Calculated properties

Crystal & System & Theory & Remark & Charge transition level above the Si VBM for 0 → +1, at the fixed geometry of the initial charge state [eV] & Franck-Condon relaxation energy in charge state +1 after the vertical transition from 0 [eV] & Configuration-coordinate difference ΔQ between the +1 and 0 charge states [amu^½ Å] \\
\hline
interstitial H near the interface of SiO2 on Si(001) & 0.5 Å into the Si from interface 1, bonded to 1 O at charge +1, bonded to 1 Si at charge -1 & HSE06 & one site in one model; its depth differs with its charge; this method missed its lab check; includes rebonding & 0.06 & 0.60 & 7.8 \\